Task: estimate the MS-B86bl result for Ga₄NSbPAs in I4̄.
Answer: energy of mixing from Ga4NP2As and Ga4NSb2As in the I-42m structure 15.16 meV/atom